A F atom occupying an O lattice site neighboring a Sc atom occupying a Hf lattice site in ferroelectric orthorhombic hafnium oxide (lowest-energy structure taken separately for each charge) was studied in DD-r2SCAN (remark: not checked against measurements), where its (0/−2) defect level above the top of the valence band equals 6.16 eV, its rate of change with pressure of ET − EV for the (0/-2) level equals 15 meV/GPa and its d[EC − ε(0/-2)]/dP equals -4 meV/GPa.

Within ωB97X-D3(BJ), the transition state of the gas-phase ligand exchange Rh(EtCp)(CO)2 + AlH3 → RhH(CO)2 + AlH2(EtCp) (spin multiplicity 1, reaction step 1/2) is found to have a modulus of the imaginary frequency ω‡ of 204 cm^-1, a Rh···Al separation in the additional bonding contact between the reactants of 2.90 Å, a Mayer bond order of the extra rhodium–aluminum bond connecting the two reactant fragments of 0.19 and a Hirshfeld fragment charge (first reactant) of 0.27 e.